Calculated properties

(101)-oriented tetragonal RhPd5 surface [P4/mmm], 8.0 Å film; DFT (r2SCAN); γ_surf 1.91 J m⁻²
monoclinic LiPoO2Br [P21/m]; hybrid DFT (HSE06); calculated VBM–CBM gap 4.32 eV
Fe2Pt5Ni3 [C2/m]; DFT-PBEsol; DOS within ~0.4 eV of EF 1.054 states/eV per atom; spin polarization near EF -24.12 %; largest local spin magnetic moment μ_spin 3.005 μB
tetragonal BaMnFeAs2 [I-4m2], cadmium substitutional on manganese (CdMn), 1 in 5; DFT (r2SCAN); unit-cell parameter a 4.143 Å; c-axis lattice parameter 13.30 Å; average of the 4 shortest interatomic distances from the doping site 2.651 Å; ΔV/V (per-atom volumes) 2.438 %
monoclinic LuScV3O8 [Cm]; DFT (r2SCAN); total magnetic moment per atom 0.38 μB per atom
SiO2 [Ibam], Ag substituting for Si (site 1 of 2), 1 in 18; hybrid DFT (HSE06); calculated widest band gap in the vicinity of the Fermi level 4.596 eV; calculated ε(lowest unoccupied) − ε(highest occupied) 1.340 eV; total spin magnetic moment of the cell 1 μB; largest local spin magnetic moment μ_spin 0.197 μB; vs expt.: undoped SiO2 (amorphous, fused silica): band gap 9.0 eV (298 K)
(101)-oriented tetragonal Sc5RhIn4 surface [P4/mmm], 12.5 Å film; DFT-PBEsol; γ_surf 1.49 J m⁻²
trigonal SnGe5Se5Te [P3m1], indium substitutional on tin (InSn), 1 in 4; DFT (r2SCAN); substitution energy E_sub -0.06 eV
rhombohedral MgTi2C [R-3m], silicon substitutional on carbon (SiC), 1 in 7; PET-OMat-S (machine-learned potential); substitution energy E_sub 2.79 eV
(100)-oriented tetragonal Na2AgPO4 surface [I-42m], 12.1 Å film; DFT (r2SCAN); electron affinity 3.86 eV
tetragonal La2Ni3CuAs4 [P-4m2], gold substitutional on copper (AuCu), 1 in 4; DFT-PBEsol; substitution energy E_sub 0.39 eV
rhombohedral TiTa2Nb3C3 [R3], neutral nitrogen at an interstitial site (N_i), 36-atom cell, from the pure elements; hybrid DFT (HSE06) (remark: doubtful: it includes the strain energy of another functional's geometry); formation energy E_f -2.26 eV
β-Ti3Au [Pm-3n], lead substitutional on titanium (PbTi), 1 in 24; DFT (r2SCAN); DOS within ~0.4 eV of EF 1.008 states/eV per atom
Co4Cu [R-3m], (0001) surface, 10.1 Å film; PBEsol+DMFT; max. long-lived d moment (PM state) 0.959 μB; largest instantaneous d-shell moment m_inst 1.674 μB; quasiparticle mass enhancement factor m*/mb 2.473
CaNiPN [P4/nmm], (100) surface, 9.0 Å film; DFT (r2SCAN); WF 3.30 eV
monoclinic LaMn4Al8 [C2/m], lead substitutional on aluminum (PbAl) (10-fold site), 1 in 16; DFT-PBEsol (remark: not the ground state); substitution energy E_sub 1.47 eV